Calculated properties

Calculations on an O atom (of a hydroxyl; neighbours Ga at 2.03 Å (which has 5 O), Ga at 2.05 Å (6 O), Ga at 2.28 Å (6 O); H at 0.978 Å; 0.98 Å from the defect) at interstitial H (charge +1; as a hydroxyl; nearest metals Ga at 2.4 Å, Ga at 2.5 Å, In at 2.7 Å, Ga at 2.9 Å and Ga at 3.0 Å) in amorphous In-Ga-Zn oxide (In:Ga:Zn = 2:3:1) with r2SCAN with half a core hole (remark: such values missed their lab check; a learned potential made the glass) yield a shift in the O K-edge absorption threshold with respect to the same atom without the defect of 1.99 eV and a shift in the center of gravity of the O K-edge absorption relative to the same atom without the defect of 0.89 eV. Calculations on an O atom (neighbours Ga at 1.83 Å (which has 4 O), Ga at 1.87 Å (4 O), Ga at 2.18 Å (6 O); 2.01 Å from the defect) at an O vacancy (charge +2; the missing O was bonded to 2 Ga and 1 Zn; nearest metals Zn at 1.6 Å, Ga at 2.2 Å, Ga at 2.6 Å, Zn at 3.2 Å and Ga at 3.3 Å) in amorphous gallium zinc oxide with an atomic Ga:Zn ratio of 1:1 with LAK with a full core hole on r2SCAN geometries (remark: such values missed their lab check; a learned potential made the glass; includes a lasting rearrangement of the glass) yield a shift in the O K-edge absorption threshold with respect to the same atom without the defect of 0.54 eV and a shift in the center of gravity of the O K-edge absorption relative to the same atom without the defect of -0.43 eV. With LAK with a full core hole on r2SCAN geometries, we obtain for an O atom (neighbours Ga at 1.85 Å (which has 4 O), Ga at 1.88 Å (4 O), Zn at 1.96 Å (4 O); 3.54 Å from the defect) at an O vacancy (charge 0; the missing O was bonded to 1 Ga and 3 Zn; nearest metals Zn at 1.2 Å, Ga at 1.4 Å, Zn at 3.0 Å, Zn at 3.2 Å and Ga at 3.2 Å) in a-In–Ga–Zn–O with cation ratio In:Ga:Zn = 1:3:2 (remark: such values missed their lab check; a learned potential made the glass; includes a lasting rearrangement of the glass) a shift in the O K-edge absorption threshold with respect to the same atom without the defect of -0.10 eV and a shift in the center of gravity of the O K-edge absorption relative to the same atom without the defect of 0.33 eV. Calculations on an O atom (of a hydroxyl; neighbours Ga at 1.87 Å (which has 5 O), Ga at 1.98 Å (5 O); H at 0.980 Å; 0.98 Å from the defect) at interstitial H (charge +1; as a hydroxyl; nearest metals Ga at 2.4 Å, Zn at 2.5 Å, Ga at 2.6 Å, Ga at 3.0 Å and Ga at 3.1 Å) in amorphous gallium zinc oxide with an atomic Ga:Zn ratio of 2:1 with LAK with a full core hole on r2SCAN geometries (remark: such values missed their lab check; a learned potential made the glass) yield a shift in the O K-edge absorption threshold with respect to the same atom without the defect of 1.89 eV and a shift in the center of gravity of the O K-edge absorption relative to the same atom without the defect of 1.02 eV.